Computed values

Formula	Symmetry	System	Functional	Remark	Result
monoclinic Pt4InSb	C2/m, no. 12	(010) surface, t_film = 5.9 Å	RPBE	-	electronic density of states near the Fermi level (within about 0.2 eV) 0.628 states/eV per atom
NaTl-type LiZn	-	(111) surface, t_film = 14.0 Å	DFT-LDA	doubtful	electronic density of states near the Fermi level (within about 0.2 eV) 0.352 states/eV per atom
tetragonal Hf2Au	I4/mmm, no. 139	(001) surface, t_film = 5.8 Å	r²SCAN	-	electronic density of states near the Fermi level (within about 0.2 eV) 1.896 states/eV per atom
cadmium selenide	-	slab model of the (110) surface, ca. 8 Å thick, outermost selenium exchanged for tellurium	DFT-LDA	-	electronic density of states near the Fermi level (within about 0.2 eV) 0.273 states/eV per atom
hexagonal AgAl	P-6m2, no. 187	(11-20) surface, t_film = 4.5 Å	GGA-PBE	doubtful	electronic density of states near the Fermi level (within about 0.2 eV) 0.533 states/eV per atom
hexagonal BaTaS3	P6_3/mmc, no. 194	(10-10) surface, t_film = 12.0 Å	GGA-PBE	doubtful	electronic density of states near the Fermi level (within about 0.2 eV) 0.275 states/eV per atom
NiAs	-	(11-20) film, about 7 Å thick, with Mn for the outermost Ni	GGA-PBE	-	electronic density of states near the Fermi level (within about 0.2 eV) 0.737 states/eV per atom; spin polarization around the Fermi energy -16.33 %; highest spin moment of any atom 2.585 μ_B
RuRh	P-6m2	-	RPBE	-	electronic density of states near the Fermi level (within about 0.2 eV) 1.086 states/eV per atom; ⟨v_F⟩ 4.663 10⁵ m/s
In	Cmce	(001) surface, 7.6 Å film	DFT-LDA	doubtful	electronic density of states near the Fermi level (within about 0.2 eV) 0.447 states/eV per atom
orthorhombic SnGe	Fmmm, no. 69	(100) surface, t_film = 5.5 Å	GGA-PBE	doubtful	electronic density of states near the Fermi level (within about 0.2 eV) 0.461 states/eV per atom
epsilon-Ag3Sn	Pmmn, no. 59	-	WC	-	electronic density of states near the Fermi level (within about 0.2 eV) 0.278 states/eV per atom
δ-titanium dihydride	-	(111) surface, t_film = 12.8 Å	GGA-PBE	-	electronic density of states near the Fermi level (within about 0.2 eV) 0.718 states/eV per atom
orthorhombic W3Mo2	Fmmm, no. 69	-	DFT-LDA	-	electronic density of states near the Fermi level (within about 0.2 eV) 0.517 states/eV per atom
trigonal WTiN2	P-3m1, no. 164	(10-10) surface, t_film = 4.9 Å	GGA-PBE	-	electronic density of states near the Fermi level (within about 0.2 eV) 0.511 states/eV per atom
zinc blende indium bismuthide	-	(110) surface, t_film = 19.4 Å	r²SCAN	doubtful	electronic density of states near the Fermi level (within about 0.2 eV) 0.033 states/eV per atom
iridium dioxide	-	slab model of the (100) surface, ~9 Å thick	GGA-PBE	-	electronic density of states near the Fermi level (within about 0.2 eV) 0.757 states/eV per atom